Relaxed structures from a DFT study of interstitial O near the interface of orthorhombic Hf0.5Zr0.5O2(100) on amorphous SiO2

They can include metastable forms and reference structures, such as a clean host or a free molecule. Learned potentials proposed many of the starting structures, and made any amorphous part.

A periodic cell (Hf50O349Si74Zr50, charge -1, net moment 1 μB), relaxed in HSE06:
523
Lattice="11.3553 11.343 0 -11.2586 11.343 0 0 0 25.8547" pbc="T T T"
O -1.613 7.984 0.017
O -1.584 19.321 0.041
O 2.892 5.998 0.118
O -0.108 10.256 0.051
O 6.753 12.452 0.141
O -0.083 21.574 0.094
O -6.358 7.645 0.24
O 4.954 7.635 0.217
O -4.509 12.381 0.182
O 2.927 17.346 0.162
O 0.361 6.79 0.314
O -4.042 8.845 0.251
O 7.251 8.85 0.316
O -1.946 13.224 0.276
O 9.338 13.21 0.306
O 0.391 18.136 0.329
O -8.882 10.911 0.383
O 2.45 10.924 0.365
O -6.38 15.458 0.403
O 4.949 15.5 0.4
Zr -2.175 4.133 0.964
Hf 1.118 4.99 0.982
Hf 3.552 9.289 1.024
Zr -8.88 13.153 0.973
Zr 2.459 13.178 0.965
Zr -2.148 15.46 0.95
Hf 1.143 16.327 0.966
Hf -7.767 9.295 1.07
Zr -0.022 8.597 1.211
Zr 4.628 5.827 1.292
Zr -4.48 10.672 1.307
Zr 6.806 10.749 1.255
Zr 4.688 17.195 1.317
Zr -0.005 19.926 1.269
Hf -3.083 7.405 1.404
Hf -0.802 11.947 1.442
Hf -5.374 14.094 1.352
Hf 5.951 14.15 1.361
Hf -3.047 18.712 1.419
Hf 10.465 11.906 1.485
O 8.72 10.725 1.79
O -2.517 10.752 1.754
O -7.037 12.914 1.767
O 4.289 12.964 1.788
O -0.349 15.046 1.846
O -4.671 17.486 1.822
O -0.382 3.752 1.856
O -4.724 6.232 1.879
O 1.851 8.479 1.871
O 1.89 19.81 1.898
O -6.019 10.077 2.407
O 5.328 10.075 2.383
O -3.589 14.645 2.427
O 2.059 14.743 2.448
O 7.718 14.711 2.419
O 0.898 1.065 2.469
O 2.008 3.366 2.46
O 0.985 12.426 2.455
O -2.424 5.629 2.595
O 3.133 5.551 2.601
O -1.416 7.945 2.568
O 4.118 7.883 2.592
O -2.373 16.918 2.569
O 3.222 16.924 2.648
O -1.405 19.259 2.585
O -7.167 7.907 2.668
O -0.281 10.241 2.69
O 6.517 12.395 2.737
O -4.801 12.343 2.757
O -0.306 21.561 2.759
O 0.682 6.173 2.925
O -3.833 8.727 2.949
O 0.747 17.503 2.917
O -8.323 10.739 3.04
O 3.035 10.737 3.031
O -5.993 15.298 2.987
O 5.332 15.424 2.994
O -1.521 1.702 3.079
O 7.448 8.54 3.094
O -1.468 12.967 3.109
Zr 0.251 2.848 3.622
Zr 2.394 7.319 3.612
Zr -6.698 11.842 3.614
Zr 4.658 11.841 3.628
Zr 0.301 14.179 3.62
Zr -4.23 16.408 3.622
Zr 2.46 18.67 3.63
Zr -4.248 5.147 3.658
Zr -2.034 9.706 3.732
Hf 5.556 8.507 3.908
Zr 9.141 9.624 3.88
Hf 3.436 4.076 4.018
Hf -1.007 6.317 4.031
Hf -5.665 8.601 3.969
Hf -10.091 10.861 3.997
Hf 1.27 10.873 3.976
Hf -3.323 13.143 4.03
Hf 8.009 13.229 4.01
Hf 3.475 15.426 4.015
Hf -0.953 17.604 4.01
O 5.571 6.321 4.279
O -0.953 4.269 4.526
O -5.472 6.554 4.481
O 1.209 8.794 4.472
O -3.199 11.104 4.541
O 8.177 11.277 4.519
O -7.762 13.326 4.462
O 3.575 13.339 4.454
O -0.921 15.563 4.532
O 1.315 20.136 4.521
O 0.496 1.27 5.027
O 5.199 10.311 5.016
O -6.243 10.351 5.032
O 0.583 12.614 5.02
O -1.553 19.312 5.048
O 2.763 5.806 5.099
O -1.733 8.112 5.063
O -3.967 14.886 5.063
O 7.355 14.956 5.069
O 2.821 17.159 5.116
O 1.677 3.546 5.233
O -2.821 5.853 5.229
O 3.801 8.11 5.167
O 1.74 14.887 5.233
O -2.839 17.152 5.182
O -7.354 8.087 5.273
O -0.578 10.387 5.277
O 6.229 12.712 5.325
O -0.577 21.689 5.336
O -5.053 12.636 5.362
O 0.213 6.55 5.71
O -4.339 8.831 5.666
O 7.835 9.283 5.732
O -8.838 11.093 5.72
O 2.55 11.095 5.679
O -6.611 15.561 5.739
O 4.738 15.63 5.708
O 0.282 17.829 5.706
O 6.276 8.027 5.813
O -2.078 13.369 5.755
O 9.246 13.43 5.761
Zr 4.632 6.373 6.214
Zr -2.175 4.111 6.311
Zr 0.096 8.638 6.271
Zr -4.453 10.894 6.3
Zr 6.904 11.044 6.317
Zr -8.942 13.142 6.277
Zr 2.378 13.135 6.275
Zr -2.163 15.423 6.299
Zr 4.624 17.702 6.29
Zr 0.121 19.938 6.285
Hf -3.18 7.448 6.597
Hf -7.664 9.689 6.619
Hf 3.718 9.674 6.584
Hf -0.885 11.981 6.611
Hf 10.415 12.001 6.623
Hf -3.193 18.721 6.586
Hf 1.403 5.148 6.65
Hf -5.403 14.233 6.679
Hf 5.91 14.281 6.672
Hf 1.422 16.464 6.662
O -4.875 6.259 7.115
O 1.941 8.617 7.13
O -4.838 17.314 7.112
O 1.98 19.909 7.143
O -0.339 4.034 7.184
O -2.623 10.851 7.182
O -7.123 13.069 7.186
O 4.192 13.129 7.191
O -0.316 15.316 7.17
O 8.681 11.044 7.324
O 0.83 1.159 7.595
O -1.402 7.977 7.64
O 5.462 10.28 7.635
O 0.894 12.474 7.575
O 3.185 5.696 7.669
O -5.906 10.243 7.656
O -3.604 14.754 7.742
O 7.684 14.819 7.724
O 3.198 17.015 7.694
O -1.36 19.324 7.665
O 4.293 8.014 7.844
O -0.262 10.231 7.826
O -2.467 17.041 7.831
O -0.223 21.578 7.841
O 2.012 3.42 7.937
O -2.524 5.724 7.852
O -7.032 7.992 7.876
O 2.042 14.741 7.949
O -4.731 12.493 7.999
O 6.565 12.571 7.989
O 0.784 6.306 8.327
O 7.523 8.538 8.341
O -3.779 8.599 8.325
O 3.103 10.843 8.346
O 0.81 17.625 8.339
O -1.507 1.846 8.441
O -8.237 10.832 8.38
O -1.467 13.09 8.432
O 5.298 15.35 8.422
O -6.004 15.223 8.475
Zr -4.351 5.248 8.915
Zr 2.529 7.449 8.853
Zr 9.236 9.744 8.872
Zr -2.064 9.756 8.88
Zr 0.228 14.234 8.945
Zr -4.32 16.541 8.931
Zr 2.549 18.788 8.879
Zr 0.202 2.918 8.951
Zr -6.516 11.998 8.964
Zr 4.799 12.005 8.956
Hf -10.087 10.841 9.149
Hf 1.252 10.827 9.126
Hf -1.072 6.443 9.176
Hf -1.047 17.787 9.175
Hf -5.598 8.726 9.288
Hf 5.721 8.726 9.279
Hf 3.476 15.4 9.35
Hf 3.438 4.051 9.355
Hf -3.317 13.272 9.354
Hf 8.007 13.293 9.355
O -5.589 6.638 9.692
O 5.705 6.622 9.67
O 1.238 8.782 9.652
O 1.269 20.128 9.661
O -0.962 4.393 9.841
O -0.93 15.713 9.825
O -2.981 11.287 9.993
O 8.331 11.312 10.021
O -7.714 13.324 10.01
O 3.609 13.335 9.999
O 0.658 1.239 10.099
O 0.732 12.568 10.079
O 2.746 5.851 10.247
O -1.689 8.18 10.229
O -6.131 10.486 10.248
O 5.194 10.496 10.232
O -1.649 19.52 10.247
O 2.791 17.188 10.257
O -2.875 5.999 10.403
O -0.564 10.4 10.357
O -3.939 15.047 10.433
O 7.371 15.075 10.407
O -2.832 17.327 10.398
O -0.538 21.739 10.365
O 3.91 8.227 10.54
O 1.624 3.566 10.634
O -7.408 8.221 10.554
O -5.047 12.807 10.647
O 6.263 12.826 10.638
O 1.668 14.903 10.631
O -4.278 8.979 10.946
O 7.033 8.985 10.946
O 0.029 6.586 11.008
O 4.725 15.674 11.049
O 0.068 17.919 11.008
O -9.036 10.861 11.128
O 2.298 10.86 11.108
O -2.07 13.573 11.138
O -6.58 15.677 11.061
O -2.137 2.245 11.156
Zr 4.467 6.43 11.435
Zr 0.146 8.691 11.436
Zr 4.517 17.77 11.445
Zr 0.18 20.03 11.445
Zr -2.248 4.307 11.493
Zr -9.081 12.908 11.516
Zr 2.237 12.908 11.502
Zr -2.199 15.638 11.489
Zr -4.566 10.981 11.691
Zr 6.753 10.993 11.681
Hf -1.28 11.764 11.659
Hf 10.013 11.77 11.665
Hf 1.243 5.29 11.846
Hf -3.062 7.584 11.828
Hf 1.287 16.629 11.845
Hf -3.016 18.922 11.827
O 6.395 6.411 12.145
Hf -5.345 14.405 12.113
Hf 5.965 14.413 12.103
O -4.91 6.405 12.155
O 1.828 8.27 12.295
Hf -7.956 9.521 12.312
Hf 3.362 9.523 12.312
O 1.867 19.607 12.298
O -0.433 4.02 12.522
O -0.383 15.355 12.513
O 0.267 1.506 12.596
O -2.851 11.149 12.604
O 8.452 11.156 12.627
O 0.327 12.844 12.582
O 3.012 5.845 12.826
O 3.059 17.184 12.828
O -1.405 8.209 12.874
O -0.34 10.355 12.941
O -1.362 19.545 12.887
O -0.299 21.695 12.943
O -2.518 5.834 12.992
O -7.8 12.353 12.98
O 3.511 12.354 12.972
O -2.474 17.167 12.987
O -6.145 10.416 13.088
O 5.17 10.42 13.08
O -5.183 12.631 13.149
O 6.127 12.639 13.138
O -6.679 7.764 13.181
O 4.627 7.769 13.174
O -3.803 15.175 13.235
O 7.507 15.185 13.227
O 1.893 3.295 13.277
O 1.947 14.633 13.27
Si 0.282 2.887 13.407
Si 0.336 14.225 13.396
O -4.006 8.316 13.526
O 7.301 8.312 13.527
Si -5.188 7.269 13.565
Si 6.117 7.269 13.559
O -6.726 14.778 13.578
O 4.584 14.781 13.57
O 0.809 5.878 13.768
Si -6.477 11.87 13.788
Si 4.836 11.873 13.778
O 0.855 17.21 13.769
Si -0.969 9.302 14.013
Si -0.924 20.644 14.018
Si -3.488 5.185 14.139
Si -3.443 16.523 14.139
O -8.592 9.876 14.185
O 2.716 9.882 14.183
Si 2.283 6.153 14.316
Si 2.329 17.486 14.317
Si 3.165 3.532 14.383
Si 3.217 14.869 14.378
O -4.808 6.056 14.613
O -4.767 17.394 14.604
O 0.306 8.754 14.821
O -0.222 14.026 14.849
O 0.354 20.095 14.824
O -0.269 2.682 14.863
O -2.105 9.608 15.126
O 9.207 9.611 15.136
O 2.899 4.916 15.166
O 2.528 7.467 15.199
Si 1.875 8.956 15.183
O 2.946 16.249 15.166
O 2.576 18.8 15.198
Si 1.925 20.289 15.182
O -6.513 12.025 15.417
O 4.804 12.024 15.407
O -2.615 5.003 15.484
O -8.396 13.727 15.488
O 2.914 13.716 15.479
O -2.573 16.35 15.488
O -10.897 11.645 15.994
O 0.392 11.648 15.976
Si -0.245 1.775 16.195
Si -0.201 13.127 16.186
Si -7.165 13.184 16.375
Si 4.147 13.179 16.367
O -1.796 7.364 16.46
O 5.11 14.489 16.542
O -1.747 18.707 16.469
Si -2.1 8.953 16.621
O -1.753 12.95 16.592
O 9.559 12.93 16.6
O -6.193 14.486 16.553
Si -2.04 20.298 16.63
Si -1.907 5.778 16.727
O 1.775 9.576 16.701
Si -1.861 17.121 16.731
O 1.836 20.903 16.702
O -0.512 5.023 17.061
Si 0.53 10.511 17.146
O -0.465 16.369 17.061
Si 0.601 21.843 17.155
O 0.539 2.646 17.308
O 0.591 13.997 17.294
O 7.542 14.403 17.34
O -3.526 9.153 17.421
O 7.796 9.163 17.431
O -0.868 9.693 17.388
O -3.769 14.394 17.374
O -0.802 21.033 17.396
Si -5.23 14.909 17.778
Si 6.081 14.912 17.76
O 3.717 12.744 17.875
O -7.604 12.752 17.881
Si -2.544 13.505 17.878
Si 8.753 13.507 17.868
Si -0.227 3.818 18.119
O -2.69 5.569 18.108
Si -0.173 15.164 18.117
O -2.644 16.903 18.111
O -5.178 16.487 18.163
O 6.131 16.487 18.154
O -10.452 11.331 18.516
O 0.8 11.369 18.498
O -1.57 3.097 18.706
O -3.107 12.252 18.706
O 8.156 12.271 18.7
O -1.509 14.438 18.713
Si -4.237 8.911 18.887
Si 7.089 8.916 18.897
Si -3.985 5.804 19.004
Si -3.936 17.147 19.009
O -5.722 14.079 19.072
O 5.601 14.078 19.055
O -5.848 9.06 19.186
O 5.479 9.066 19.195
O 0.661 4.329 19.338
O -4.013 7.376 19.281
O 7.312 7.377 19.282
Si 4.289 13.186 19.346
O 0.712 15.675 19.339
Si -7.037 13.188 19.355
O 1.301 6.886 19.685
O 1.335 18.232 19.697
O -3.517 9.937 19.905
O 7.809 9.946 19.913
O 0.639 9.374 20.004
Si 0.327 10.938 19.983
Si -2.793 11.369 20.014
Si 8.51 11.393 20.002
Si 0.373 22.277 19.99
O 10.08 11.226 20.135
O -6.606 11.866 20.148
O 4.731 11.869 20.142
O 0.617 20.701 20.056
O -1.23 11.163 20.191
O -3.853 5.065 20.425
Si 1.162 5.429 20.376
O -8.218 8.71 20.424
O 3.123 8.675 20.445
O -7.983 14.002 20.405
O 3.34 14.001 20.391
O -3.812 16.404 20.43
Si 1.208 16.772 20.383
Si 1.575 8.22 20.563
Si -6.613 8.79 20.614
Si 4.724 8.787 20.626
Si 1.602 19.566 20.576
O 2.622 5.084 20.937
O 2.673 16.426 20.929
O 1.062 11.765 21.14
O -10.257 11.746 21.163
O 5.121 15.696 21.229
O -3.291 12.193 21.283
O 8.031 12.212 21.282
O -6.193 15.687 21.252
O -6.102 7.447 21.361
O 5.271 7.454 21.365
Si 3.61 15.238 21.44
Si 3.55 3.893 21.456
O 0.174 5.535 21.658
O -6.243 9.937 21.7
O 5.077 9.941 21.709
Si -6.596 11.499 21.73
Si 4.733 11.507 21.725
Si -4.681 15.943 21.708
Si 6.627 15.959 21.702
O 0.232 16.869 21.674
O 1.029 7.962 22.069
O 1.106 19.287 22.095
O -4.031 14.579 22.249
O 7.275 14.598 22.255
O -8.011 11.731 22.414
O 3.313 11.753 22.392
Si -4.032 12.987 22.439
Si 7.288 13.005 22.438
O -5.532 12.403 22.54
O 5.793 12.408 22.541
Si -9.584 11.966 22.601
Si 1.74 11.985 22.575
O -4.801 5.77 22.837
Si 0.446 6.638 22.822
O -4.738 17.091 22.85
Si 0.501 17.97 22.843
Si -5.835 7.019 22.904
Si 5.512 7.017 22.908
O 3.33 3.65 23.045
O 3.401 14.998 23.032
O 1.367 2.103 23.176
O 1.434 13.461 23.161
O 4.116 6.693 23.631
O -0.899 6.772 23.694
O -10.115 10.898 23.708
O 1.22 10.914 23.682
O 4.147 18.012 23.659
O -0.852 18.119 23.703
O 1.636 6.241 23.819
O -5.138 8.218 23.761
O 6.23 8.196 23.777
O -3.191 12.727 23.797
O 8.135 12.753 23.795
O 1.673 17.568 23.859
Si 2.54 14.186 24.147
Si 2.473 2.83 24.159
Si 2.849 6.947 24.64
Si 2.887 18.286 24.674
O -7.986 13.059 24.986
O 3.346 13.077 24.978
O 2.686 8.472 25.139
O 2.737 19.813 25.164
Si -1.099 6.444 25.288
Si -5.431 8.677 25.266
Si 5.902 8.666 25.272
Si -10.204 11.076 25.298
Si 1.135 11.097 25.271
Si -3.333 13.231 25.3
Si 7.978 13.271 25.293
Si -1.063 17.793 25.295
O 1.847 3.566 25.516
O -0.611 4.808 25.541
O 1.911 14.92 25.501
O -0.57 16.148 25.547
O 5.217 10.094 25.608
O 7.511 14.774 25.646
O -6.099 10.098 25.654
O -3.825 14.73 25.652
O 0.55 1.195 25.816
O -2.65 5.901 25.84
O 0.636 12.561 25.791
O -2.612 17.234 25.823
